Simulation summary

ZrO2 in Pca21, +2.4% shear strain between [001] and [010] by LAK → calculated band gap 4.48 eV [measured: ZrO2 (phase not stated): band gap 5.8 eV (gate oxide)]